DD-r²SCAN run on monoclinic HfO2 (P2_1/c), defect pair of a N-on-O substitution and a N-on-O substitution, on O bonded to 4 Hf at 2.20 Å on average and O bonded to 4 Hf at 2.20 Å on average, magnetization 1 μB per cell at charge -1 and 0 μB per cell at charge -2, not the lowest-energy form at charge -2 (remark: one charge is never the lowest (negative U); the pair isn't bound at some charges; such values missed their lab check) finished: emission width at 0 K (electron capture at charge -1) = 0.54 eV
optB88-vdW//rev-vdW-DF2 run on CH3CH2OH* + I* → CH3CH2O* + HI* on Mo(110) predosed to 5.3 I per nm², surface cell area 1.12 nm² (remark: the same calculation in rev-vdW-DF2 missed its lab check on clean surfaces' barriers; the layer rearranges into a higher form than its reference, and a lower one may exist) finished: activation barrier from the separately adsorbed reactants = 1.46 eV, reverse activation barrier from the separately adsorbed products = 0.70 eV, energy of the transition state less that on the clean surface, both relative to the gas = 1.30 eV
optB88-vdW//rev-vdW-DF2 run on the reaction Ni(CH2CHCH2)(Cp)* → Ni(CH2CHCH2)* + (Cp)* on Ni/Si-terminated NiSi(111) precovered with 1.7 CH2CHCH2 per nm², 1.16 nm² cell (remark: the same calculation in rev-vdW-DF2 missed its lab check on clean surfaces' barriers; no saddle, and the path may rise further) finished: energy of the proposed path's top above the adsorbed reactant = 0.29 eV, energy of the proposed path's top relative to the gas-phase reactant = -1.72 eV
rev-vdW-DF2 run on HCOO adsorbed on a (111) iridium surface already carrying 1.9 acetylacetonate groups per square nanometer, 1.61 nm² cell, acac: acetylacetonate (remark: this method missed its lab check on clean surfaces) finished: formation energy (against H2O(g), CH4(g) and H2(g)) = 1.02 eV
HISS run on Si replacing C near the interface between nitrided SiO2 and the 4H-SiC(11-20) substrate, 4-fold Si-coordinated site in 4H-SiC, 2.1 Å away from interface 2 (remark: one site in one model; shallow levels aren't counted) finished: stable charge with the Fermi level at the VBM of 4H-SiC = 2 e, stable charge with the Fermi level at the CBM of 4H-SiC = 0.00 e
LAK on r²SCAN geometries run on amorphous In-Ga-Zn oxide (In:Ga:Zn = 2:3:1), Zn atom (bonded to 5 O; 3.76 Å from the defect) at an O vacancy (charge +2; the missing O was bonded to 2 In, 1 Ga and 1 Zn; nearest metals In at 2.3 Å, In at 2.6 Å, Zn at 2.7 Å, Ga at 2.7 Å and In at 3.4 Å) (remark: such values missed their lab check; a learned potential made the glass) finished: quadrupole coupling C_Q of ⁶⁷Zn = 27.6 MHz
rev-vdW-DF2 run on solid Zr(C5Me5)2H2, molecules packed in space group P21212, Z(primitive) = 8 (remark: this method missed its lab check on differences between like compounds; this functional's sublimation energies depend on the pseudopotentials) finished: static sublimation energy (no vibrations) = 123.7 kJ/mol, sublimation enthalpy at 298 K (estimated as the static energy minus 2RT) = 118.7 kJ/mol, energy to separate the crystal into unrelaxed molecules = 127.5 kJ/mol, energy change of a free molecule on relaxing from its shape in the crystal = -3.9 kJ/mol
RPBE on rescaled r²SCAN geometries run on an extra F atom in amorphous Ta36Si14N50, in one cell, at the highest saddle of the easiest endless path, with nearby atoms Si 2.05, Ta 2.23, Ta 2.23, N 2.27, Ta 2.57 Å away, without zero-point energy (remark: not checked against measurements; a cell of the glass isn't fully settled; the settled glass's own saddles weren't calculated, which makes the barrier unsure; for H in metallic glasses such barriers are mostly above the measured ones; a learned potential made the glass) finished: activation energy of permeation (per atom, from F2 gas) = -0.83 eV